DFT results

According to PET-OMAD-S (machine-learned potential), Zr2Pd4HgAu [Cmmm] has a bulk modulus B of 162 GPa.